V_O + 2H near the interface of a-Al2O3 on bixbyite In2O3(001), 2.4 Å into the bixbyite In2O3 from interface 1 by TASK (remark: one site in one model; shallow levels aren't counted; the passivant doesn't stay bonded at the defect; a nearby site is lower; a lower state of another sort isn't counted; its depth differs with its charge) => stable charge state with the Fermi level at the valence band maximum of bixbyite In2O3 4 e, energetically favoured charge state with the Fermi level at the CB edge of bixbyite-phase In2O3 0.00 e